Task: estimate the GGA-PBEsol result for a neutral Hf vacancy in a sheet of HfZrO3Te (24-atom cell, from the pure elements) (remark: doubtful).
Answer: defect formation enthalpy ΔHf 9.35 eV

Q: What does GGA-PBE give for a neutral Zn antisite on the Sn site (Zn(Sn)) in kesterite Cu2ZnSnS4 (supercell size: 32 atoms, reference: pure elements) (remark: doubtful: it includes the strain energy of another functional's geometry)?
A: The defect formation enthalpy ΔHf is -0.29 eV.

Q: What does PBE+D3 give for a neutral missing Zn atom (v(Zn)) (site 3 of 3) in magnesium cadmium zinc sulfide Mg2CdZn3S6 [P3m1] (supercell size: 36 atoms, reference: pure elements) (remark: doubtful: it includes the strain energy of another functional's geometry)?
A: The defect formation enthalpy ΔHf is 4.19 eV.

Task: estimate the r²SCAN result for a neutral Au vacancy (site 1 of 2) in PdAu3 [I4/mmm] (32-atom cell, Au-rich) (remark: doubtful: it includes the strain energy of another functional's geometry).
Answer: defect formation enthalpy ΔHf 0.70 eV

Q: What does GGA-PBEsol give for a neutral N vacancy in γ-Si3N4 [Fd-3m] (28-atom cell, Si-rich) (remark: doubtful: it includes the strain energy of another functional's geometry)?
A: The defect formation enthalpy ΔHf is 3.21 eV.

Task: estimate the DFT-LDA result for a neutral O vacancy (next to 3 Al) in In2GaAlO6 [P-6m2] (30-atom cell, from the pure elements) (remark: doubtful: it includes the strain energy of another functional's geometry).
Answer: defect formation enthalpy ΔHf 6.86 eV

Task: estimate the DFT-LDA result for a neutral Se-on-S antisite in Zn4Se2TeS [I-42m] (32-atom cell, from the pure elements) (remark: doubtful: it includes the strain energy of another functional's geometry).
Answer: defect formation enthalpy ΔHf 0.38 eV

Task: estimate the DFT-LDA result for a neutral missing Tl atom (v(Tl)) in thallium iodide TlI [I4/mmm] (biaxially strained by +1% in the (001) plane, supercell of 32 atoms, iodine-rich) (remark: doubtful).
Answer: defect formation enthalpy ΔHf -0.07 eV

Task: estimate the MACE-MPA-0 (machine-learned potential) result for neutral H at an interstitial site (H(i)) in intermetallic WAl12 [Im-3] (26-atom supercell, Al-rich conditions).
Answer: defect formation enthalpy ΔHf 0.25 eV

Task: estimate the SevenNet-0+D3(BJ) (machine-learned potential) result for a neutral S antisite on the Cl site (S(Cl)) in demicheleite-(Cl) (BiSCl) [Pnma] (supercell size: 24 atoms, reference: pure elements).
Answer: defect formation enthalpy ΔHf 1.58 eV

Q: What does GGA-PBE give for a neutral missing Ge atom (v(Ge)) (next to 2 Cr, 5 Ge and 3 Mo) in molybdenum chromium germanide MoCr2Ge6 [C222] (supercell size: 36 atoms, reference: pure elements)?
A: The defect formation enthalpy ΔHf is -0.03 eV.

Task: estimate the SCAN result for a neutral Si-on-Ge antisite (site 2 of 2) in Si2CGe [P3m1] (32-atom cell, from the pure elements) (remark: doubtful: it includes the strain energy of another functional's geometry).
Answer: defect formation enthalpy ΔHf -0.34 eV

Q: What does r²SCAN give for a neutral missing Sc atom (v(Sc)) (site 1 of 3) in scandium aluminum nitride Sc2AlN3 [P-3m1] (supercell size: 48 atoms, reference: pure elements) (remark: doubtful: it includes the strain energy of another functional's geometry)?
A: The defect formation enthalpy ΔHf is 9.92 eV.

Task: estimate the BLYP result for a neutral missing Ta atom (v(Ta)) in ordered Ta0.5Nb0.5Ru3 [P4/mmm] (supercell size: 32 atoms, reference: pure elements) (remark: doubtful: it includes the strain energy of another functional's geometry).
Answer: defect formation enthalpy ΔHf 2.38 eV

Task: estimate the PBE+D3(BJ) result for neutral interstitial In (In(i)) in ordered CuIn0.5Ga0.5Te2 [I-4] (supercell size: 32 atoms, reference: pure elements) (remark: doubtful: it includes the strain energy of another functional's geometry).
Answer: defect formation enthalpy ΔHf 1.76 eV

Q: What does GGA-PBEsol give for a neutral missing Ta atom (v(Ta)) in rock salt TaC (32-atom supercell, Ta-rich conditions)?
A: The defect formation enthalpy ΔHf is 4.56 eV.

Q: What does PET-MAD-S 1.6 (machine-learned potential) give for a neutral missing Zr atom (v(Zr)) in zirconium tantalum carbide ZrTa2C3 [P-3m1] (supercell size: 24 atoms, reference: pure elements)?
A: The defect formation enthalpy ΔHf is 6.25 eV.

Task: estimate the GGA-PBEsol result for a neutral missing C atom (v(C)) (site 2 of 5) in ordered Sn0.2Si0.8C [R3m] (supercell size: 40 atoms, reference: pure elements).
Answer: defect formation enthalpy ΔHf -0.06 eV

Task: estimate the SevenNet-l3i5 (machine-learned potential) result for a neutral Ge antisite on the Sn site (Ge(Sn)) (next to 3 Ge and 1 Sn) in ordered Ge0.4Sn0.6 [C2/m] (30-atom supercell, Sn-rich conditions).
Answer: defect formation enthalpy ΔHf 0.08 eV

Task: estimate the GGA-PBE result for a neutral missing Pt atom (v(Pt)) in L11 PtCu (32-atom supercell, Pt-rich conditions).
Answer: defect formation enthalpy ΔHf 1.79 eV

Q: What does r2SCAN+D3(BJ)-ATM give for a neutral In antisite on the Ga site (In(Ga)) (site 1 of 3) in ordered In0.25Ga0.75Se0.25S0.75 [P3m1] (supercell size: 32 atoms, reference: pure elements)?
A: The defect formation enthalpy ΔHf is 0.19 eV.

Q: What does GGA-PBEsol give for a neutral Al-on-In antisite (site 3 of 4) in In4AlP4As [Cm] (30-atom cell, from the pure elements)?
A: The defect formation enthalpy ΔHf is -0.62 eV.

Q: What does PET-OMat-S (machine-learned potential) give for a neutral missing W atom (v(W)) in tungsten molybdenum silicide W2MoSi6 [C222] (supercell size: 36 atoms, reference: pure elements)?
A: The defect formation enthalpy ΔHf is 2.30 eV.

Q: What does vdW-DF-C09 give for a neutral Li antisite on the In site (Li(In)) in intermetallic Li3InGa [R3m] (supercell size: 35 atoms, reference: pure elements) (remark: doubtful: it includes the strain energy of another functional's geometry)?
A: The defect formation enthalpy ΔHf is 0.57 eV.

Q: What does GGA-PBE give for a neutral Al antisite on the Ga site (Al(Ga)) (site 2 of 2) in ordered Ga0.4Al0.6Sb [Cm] (supercell size: 30 atoms, reference: pure elements)?
A: The defect formation enthalpy ΔHf is -0.02 eV.

Task: estimate the PET-OMat-S (machine-learned potential) result for neutral interstitial Mo (Mo(i)) in α-MoCl3 (32-atom supercell, Cl-rich conditions) (remark: doubtful: it includes the strain energy of another functional's geometry).
Answer: defect formation enthalpy ΔHf 6.84 eV

Task: estimate the AM05 result for a neutral missing C atom (v(C)) (site 2 of 2) in ordered Si2.5Ge0.5C2 [Cm] (supercell size: 30 atoms, reference: pure elements) (remark: doubtful: it includes the strain energy of another functional's geometry).
Answer: defect formation enthalpy ΔHf 3.19 eV

Q: What does PET-OMat-S+D3(BJ) (machine-learned potential) give for neutral interstitial Sn (Sn(i)) in tin carbide SnC [P6_3mc] (36-atom supercell, Sn-rich conditions)?
A: The defect formation enthalpy ΔHf is 7.70 eV.

Task: estimate the GGA-PBE result for a neutral N vacancy in HfZrCN [R3m] (28-atom cell, from the pure elements).
Answer: defect formation enthalpy ΔHf 2.95 eV

Q: What does PET-OMat-S (machine-learned potential) give for a neutral S antisite on the Pt site (S(Pt)) (site 2 of 2) in Pt3S2Se4 [C2/m] (supercell size: 27 atoms, reference: pure elements) (remark: doubtful: it includes the strain energy of another functional's geometry)?
A: The defect formation enthalpy ΔHf is 2.20 eV.

Task: estimate the GGA-PBE result for a neutral missing O atom (v(O)) (next to 1 Ge and 2 Hf) in HfGeO4 [Cmmm] (supercell size: 24 atoms, reference: pure elements) (remark: doubtful: it includes the strain energy of another functional's geometry).
Answer: defect formation enthalpy ΔHf 4.66 eV

Task: estimate the GGA-PBEsol result for neutral interstitial In (In(i)) in indium scandium gallium oxide In2ScGaO6 [R3] (supercell size: 40 atoms, reference: pure elements).
Answer: defect formation enthalpy ΔHf 5.95 eV